DFT results

Calculations on Cd2Zn2SSe3 [Amm2] with DFT-LDA yield a volume of 23.7 Å³/atom. With r2SCAN+D4, we obtain for AuCuGa2O4 [P-6m2] (at 4 GPa) a volume of 11.2 Å³/atom. With GGA-PBEsol, we obtain for NiB (nickel monoboride) [No. 141] a transverse speed of sound in a polycrystal of 3.949 km/s and an elastic Debye temperature of 662.2 K. With GGA-PBEsol, we obtain for InPt3 [No. 194] a phonon-limited resistivity at 300 K of 31.4 μΩ cm. With evGW@r2SCAN, we obtain for Na2CsSbSeS3 [No. 8] a theoretical smallest direct gap of 4.809 eV. Calculations on Zn3SeTe2 [P63mc] with Stillinger-Weber (force field) yield an elastic constant C44 of 25.23 GPa, a Poisson's ratio (Hill average) of 0.321, a longitudinal speed of sound in a polycrystal of 4.398 km/s, a transverse speed of sound in a polycrystal of 2.260 km/s and an elastic Debye temperature of 252.8 K. Calculations on WTiCN [No. 31] with GGA-PBEsol yield a lowest optical phonon at the zone centre (negative if imaginary) of 151.4 cm⁻¹, an electron-phonon coupling constant λ of 0.699 and an electrons' mean free path at 300 K of 1.890 nm. With HISS, we obtain for InPdPt [No. 12] a density of states within about 0.2 eV of the Fermi level of 0.224 states/eV per atom.